Crystal; Space group; Case; Method; Remark; Result
hexagonal WC; No. 187; Pd at the C position, chemical-potential range limited by precipitation of the pure elements or by vacancies forming spontaneously, without other compounds as competing phases; r2SCAN meta-GGA; not checked against measurements; "heat of solution of bulk palladium at the W-rich limit 7.56 eV; heat of solution of bulk palladium at the C-rich limit 8.02 eV"
cubic CoSi₂; No. 225; Sc at the Si position, chemical-potential range limited by precipitation of the pure elements or by vacancies forming spontaneously, without other compounds as competing phases; optB86b-vdW on r2SCAN geometries; not checked against measurements; "heat of solution of bulk scandium at the Co-rich limit -0.32 eV; heat of solution of bulk scandium at the Si-rich limit 0.35 eV"
orthorhombic ZrSi₂; No. 63; Be at the Si position, most stable of the symmetry-inequivalent sites, chemical-potential limits from the pure elements or the onset of spontaneous vacancies, other compounds neglected; PBEsol on r2SCAN geometries; not checked against measurements; "heat of solution of bulk beryllium at the Zr-rich limit -0.93 eV; heat of solution of bulk beryllium at the Si-rich limit 0.21 eV"
cubic Au; No. 225; N interstitial, ground-state configuration, N adjacent to 4 Au, N₂ gas as the N reservoir; r2SCAN+rVV10 on rescaled r2SCAN geometries; the same calculation in r2SCAN missed its lab check on heats of solution; "energy of solution ΔE_sol (ZPE not included) 3.78 eV; zero-point-corrected dissolution energy (zero-point term from r²SCAN) 3.79 eV"
TaB2; P6/mmm; Ca on Ta's site; optB86b-vdW on r2SCAN geometries; not checked against measurements; solution energy of Ca relative to bulk Ca and bulk Ta 0.05 eV
orthorhombic TiSi; No. 62; Sc at the Ti position; RPBE on r2SCAN geometries; not checked against measurements; solution energy of Sc relative to bulk Sc and bulk Ti 0.19 eV
cubic WN; No. 221; Pt at the W position; r2SCAN meta-GGA; not checked against measurements; solution energy of Pt relative to bulk Pt and bulk W 3.24 eV
hexagonal V₂AlC; No. 194; Na interstitial; PBEsol on r2SCAN geometries; not checked against measurements; E_sol(Na) vs. bulk Na 6.31 eV
hexagonal Ti₂AlN; No. 194; Zn at the N position; r2SCAN meta-GGA; not checked against measurements; defect formation energy of dissolved Zn, chemical potentials set by bulk Zn and N₂ 7.74 eV
tetragonal WSi₂; No. 139; F interstitial, most favorable position, F surrounded by 1 Si and 1 W atoms, with respect to F in gaseous F₂; r2SCAN meta-GGA; not checked against measurements; "energy of solution ΔE_sol (ZPE not included) 2.83 eV; solution energy E_sol including zero-point energy 2.87 eV"
an extra Ge atom in amorphous SiOCN with 11% H; -; charge +1, Fermi level at mid-gap, mean over cells' lowest sites; r2SCAN+rVV10 on r2SCAN geometries; "not checked against measurements; the glass is a bond-switching model"; "incorporation energy with respect to bulk Ge 2.61 eV; solution energy relative to a free germanium atom -1.45 eV"
tetragonal Ru₂Al₃; No. 139; He interstitial, lowest-energy site, relative to He gas; PBEsol on rescaled r2SCAN geometries; not checked against measurements; "energy of solution ΔE_sol (ZPE not included) 4.06 eV; zero-point-corrected dissolution energy (zero-point term from r²SCAN) 4.16 eV"
interstitial Si in amorphous Ir₄₅Ta₅₅; -; initially placed in the largest voids and relaxed, averaged over sites; RPBE on r2SCAN geometries; "not checked against measurements; a learned potential made the glass"; "incorporation energy with respect to bulk Si -0.88 eV; E_sol at the TS of the minimum-barrier hop (vs. bulk Si) 0.30 eV"
TaN; P-62m; Fe on N's site, rich limits set by the pure elements or spontaneous vacancies, ignoring other compounds; PBEsol on r2SCAN geometries; "not checked against measurements; may not be converged with the cell's size"; "heat of solution of bulk iron at the Ta-rich limit 3.68 eV; heat of solution of bulk iron at the N-rich limit 6.37 eV"
interstitial Pt in amorphous Si₃N₄; -; defect charge -1, E_F at mid-gap, mean over cells (lowest-energy site in each); r2SCAN+rVV10 on r2SCAN geometries; "not checked against measurements; a learned potential made the glass; the guest binds to a flaw of the glass in some cells; charge or spin leaves the guest in some cells; the glass settled further in some cells"; "incorporation energy with respect to bulk Pt 1.87 eV; solution energy relative to a free platinum atom -4.23 eV"
tetragonal Ti₂N; No. 136; one B atom captured by the Ti monovacancy, 1-fold N-coordinated B, relative to the defect-free host, chemical potentials of α-rhombohedral B and pure Ti; r2SCAN+rVV10 on rescaled r2SCAN geometries; not checked against measurements; energy of solution ΔE_sol (ZPE not included) 4.26 eV
cubic RuSi; No. 221; Ir interstitial; optB86b-vdW on r2SCAN geometries; "not checked against measurements; it pushes an atom of Ru off its site"; E_sol(Ir) vs. bulk Ir 7.10 eV
Si-rich a-SiN:H with 13 at.% H (Si₅₂N₅₆H₁₆ model); -; one triplet O2 molecule, energetically preferred site in one glass model, centered 2.36 Å from the nearest atom of the unperturbed network, closest approach O–H at 2.46 Å; rev-vdW-DF2 on r2SCAN+rVV10 geometries; "not checked against measurements; the glass is a bond-switching model; the search can miss sites where the gas takes an electron or reacts"; binding energy of the dissolved species in the host (free gas as zero, negative if bound) -0.24 eV
OsAl; Pm-3m; Zn on Al's site, rich limits set by the pure elements or spontaneous vacancies, ignoring other compounds; optB86b-vdW on r2SCAN geometries; not checked against measurements; "heat of solution of bulk zinc at the Os-rich limit 0.95 eV; heat of solution of bulk zinc at the Al-rich limit 1.69 eV"
cubic Ni₃Si; No. 221; Pt at the Si position; r2SCAN meta-GGA; not checked against measurements; solution energy of Pt relative to bulk Pt and bulk Si 2.65 eV
an extra W atom in amorphous Si2N2O; -; charge +3, Fermi level at mid-gap, mean over cells' lowest sites; HSE06 on r2SCAN geometries; "not checked against measurements; a learned potential made the glass; the guest binds to a flaw of the glass in some cells"; solution energy relative to a free tungsten atom -0.72 eV
Al₃O₃N (amorphous); -; one triplet O2 molecule, energetically preferred site in one glass model, centered 2.15 Å from the nearest atom of the unperturbed network, closest approach O–Al at 1.95 Å; rev-vdW-DF2 on r2SCAN+rVV10 geometries; "not checked against measurements; a learned potential made the glass; bonds of the glass change; the search can miss sites where the gas takes an electron or reacts; the gas is partly an ion, which semilocal DFT favours; some of the gas's spin passes to the glass"; binding energy of the dissolved species in the host (free gas as zero, negative if bound) 1.22 eV
H-free amorphous silicon oxycarbide (9% C) with one extra Ni atom; -; defect charge -1, E_F at mid-gap, mean over cells (lowest-energy site in each); r2SCAN+rVV10 on r2SCAN geometries; "not checked against measurements; the glass is a bond-switching model"; "incorporation energy with respect to bulk Ni 2.97 eV; solution energy relative to a free nickel atom -1.88 eV"
an extra Rh atom in amorphous LaAlO3; -; charge +3, Fermi level at mid-gap, mean over cells' lowest sites; r2SCAN+rVV10 on r2SCAN geometries; "not checked against measurements; a learned potential made the glass"; "incorporation energy with respect to bulk Rh 3.36 eV; solution energy relative to a free rhodium atom -2.43 eV"